When Ba2CoNiTe4 (P4mm) is calculated with GGA-PBEsol, the density of electronic states g(E) within roughly 0.2 eV on either side of the Fermi level is 0.621 states/eV per atom and the largest atomic spin magnetic moment is 0.000 Bohr magnetons.
We ran PET-OMat-S (machine-learned potential) on TaWCo (P3m1) and found that its elastic stiffness c11 is 275.2 GPa, its elastic stiffness c12 is 256.9 GPa, its elastic stiffness c13 is 141.9 GPa, its elastic stiffness c33 is 381.4 GPa and its elastic stiffness c44 is -238.7 GPa.
We ran DFT-LDA on CuZnF4 (Cmmm) and found that its density of electronic states g(E) within roughly 0.2 eV on either side of the Fermi level is 0.434 states/eV per atom, its electron spin polarization in an energy window around EF is -99.91 % and its largest atomic spin magnetic moment is 0.718 Bohr magnetons.
We ran HSE06@PBE on InGa2P3 (P3m1) (-2.4% (11-20) biaxial strain) and found that its calculated E_gap is 1.6 eV.
When Ga2AlN3 (Cc) is calculated with GGA-PBE, the electron band mass is 0.21 m_0.
When B2 ruthenium monosilicide (at a pressure of 6 GPa) is calculated with r²SCAN, the cell volume per atom is 12 Å³/atom.
We ran SevenNet-0 (machine-learned potential) on La2RuSbO6 (Fm-3m) and found that its cell volume per atom is 14 Å³/atom.
We ran DFT-LDA on LiSi2N3 (Cmc2_1) and found that its harmonic average of the effective mass of holes over crystal directions is 2.529 m_0.
When SnGeO4 (Cmmm) (+2% biaxial strain in the (001) plane) is calculated with SevenNet-l3i5 (machine-learned potential), the strain energy Es is 7.518 meV atom⁻¹ and the direction-averaged in-plane stress σip (positive for tension) is 5.186 GPa.
We ran WC on Ga5P3As2 (R3m) (-2.25% biaxial strain in the (0001) plane) and found that its calculated Eg (direct) is 0.792 eV. In experiments on GaP0.6As0.4 (alloy, F-43m), the smallest direct gap is 2.16 eV (polycrystal, 1e+17 carriers per cm³, 300 K, electroreflectance).
When PdAuSn8 (C222) (-1.5% biaxial strain in the (100) plane) is calculated with GGA-PBE (remark: doubtful), the density of electronic states g(E) within roughly 0.2 eV on either side of the Fermi level is 0.423 states/eV per atom and the strain energy Es is 2.813 meV atom⁻¹.
When zirconium monochloride (ZrCl) (R-3m) is calculated with r2SCAN+rVV10, the ⟨vF⟩ is 2.276 10⁵ m/s.